First-principles data

formula, symmetry, system, theory, result
strontium nitride chloride (Sr2NCl), R-3m, on the lattice of Ca2NCl, PBEsol, mh* (harmonic average over directions) 1.712 m_e
Li2CdSi, F-43m, -, mTASK, computed minimum direct energy gap 1.818 eV